GW (G0W0 from r2SCAN) predicts that ordered Ge₀.₅Si₀.₅O₂ (#109) (+1% uniaxial strain along [110]) has a theoretical band-gap energy of 6.1 eV.